Simulation summary

When the Se_{N} defect in wurtzite GaN (charge state +1) is calculated with r²SCAN, the on-site force constant of Se along the softest direction is 17.6 eV/Å², the Se self-force constant in the principal direction of intermediate stiffness is 17.6 eV/Å² and the on-site force constant of Se along the stiffest direction is 18.1 eV/Å².
When C on O's site next to S on O's site in monoclinic HfO2 in P21/c (charge 0, on the O site with 3 Hf at 2.04 to 2.14 Å and the O site with 4 Hf at 2.14 to 2.25 Å, atom: Hf with 5 O at 2.05 to 2.33 Å, 1 C at 2.18 Å and 1 S at 2.55 Å, 2.2 Å from the defect) is calculated with r²SCAN, the ground-state Bader charge of Hf is 2.48 e and the Δq_Bader(Hf) relative to the pristine bulk is -0.17 e.
When the Sb_{Ti} defect in tetragonal perovskite BaTiO3 is calculated with DD-RSH-CAM (remark: the perfect host is probably unstable at 0 K; this method missed its lab check), the upper limit of the stable charge-state range is 1 e and the lowest thermodynamically stable charge state is -1 e.
We ran r2SCAN-D4//ωB97X-D3(BJ) on the gas-phase dissociative ionization e⁻ + Si(nBu)Cl3 → SiCl3⁺ + nBu + 2 e⁻ (remark: not checked against measurements) and found that its thermochemical threshold E_th(0 K) is 11.52 eV.
When the gas-phase dissociation GaMe(PH3) → Ga(PH3) + CH3 is calculated with PBE0-D3(BJ)//ωB97X-D3(BJ) (remark: not checked against measurements), the bond dissociation energy at 0 K is 2.43 eV.
We ran r2SCAN+rVV10 on the reaction N-H* + Hf(NMe2)4 → N-Hf(NMe2)3* + HNMe2 (Hf(NMe2)4 = tetrakis(dimethylamido)hafnium) at a full inhibitor layer of HCOOH (bound by HCOOH + NH2* → CHO2* + NH3; 4.3 per nm²), less one molecule per cell, on amorphous Si3N4 with 4.3 NH2 and 4.3 NH per nm² (1.16 nm² cell) (remark: an unconfirmed saddle; one patch of a glass that a learned potential made; the slab has a lower form) and found that its reacting H-N distance at the transition state, shortest of 4 is 1.01 Å, its TS H–N distance (reacting, longest of 4) is 3.47 Å, its shorter active Hf-N distance in the transition state is 2.29 Å and its transition-state Hf-N distance of the reacting pairs, longer of the two is 2.78 Å.
When the band of the symmetric C-H stretch of CH3 bonded to Si (3 modes per cell) at the reacting site after the step N-H* + SiMe3(NMe2) → N-SiMe3* + HNMe2 on AlN(10-10) with 1 ML NH2 atop surface Al and 1 ML H atop surface N (one per site) (in-plane cell area of 0.9 nm²) is calculated with PBEsol (remark: not checked against measurements; the product may have lower forms), the infrared intensity I_⊥ (per cell, field perpendicular to the surface plane) is 3.0 km/mol.
We ran r2SCAN+rVV10 on single Pt atom on freestanding monolayer 1H-MoSe2 with an O_Se substitutional defect in the upper face (remark: not checked against measurements) and found that its through-sheet diffusion barrier from above, starting at the landing site is 1.98 eV and its E_a for penetration of the sheet from below, from the landing site is 2.27 eV.
When dissociative electron attachment to gas-phase CHF=CH forming CHFC⁻ + H (parent molecule: 2-fluorovinyl radical) is calculated with PBE0-D3(BJ)//ωB97X-D3(BJ) (remark: not checked against measurements), the thermochemical threshold E_th(0 K) is 2.36 eV.
We ran rev-vdW-DF2 on RuCp2 adsorbed on Ru(10-15) precovered with 1.8 (Cp) per nm² (in-plane cell area 1.69 nm²) and found that its shortest bond from adsorbate Ru to surface Ru is 2.66 Å, its shortest C–Ru bond length between adsorbate and surface is 2.14 Å, its shortest H–Ru bond length between adsorbate and surface is 1.89 Å, its longest Ru-C bond length in the adsorbate is 2.27 Å, its longest C-C bond length in the adsorbate is 1.48 Å and its carbon–hydrogen bond length in the adsorbate is 1.17 Å.
When Y4Co3Ga16 in No. 123 (r2SCAN lattice parameters and atomic positions) is calculated with HSE06, the ρ₀λ product along a (constant mean free path approximation) is 29.7 ×10⁻¹⁶ Ω m², the c-axis ρ₀λ figure of merit in the constant-mean-free-path approximation is 105 ×10⁻¹⁶ Ω m² and the ρλ product (constant mean free path, from the direction-averaged conductivity) is 39.0 ×10⁻¹⁶ Ω m².
We ran PBEsol ΔSCF on r2SCAN+rVV10 geometries on a C atom (in C4H10Ga; bonded to 3 H and C; one of 2 alike) of reacted GaEt3 (split into C4H10ClGa (with Cl from the slab, with no bond to the surface) and C2H5 (on Si)) on Si(100)-(2×1), with one Cl on each dimer atom (coverage 0.85 per nm²) (remark: not checked against measurements; other products may be lower) and found that its C 1s chemical shift ΔE_b against C with 3 H and one C as neighbours in triethylgallium vapour is -0.84 eV.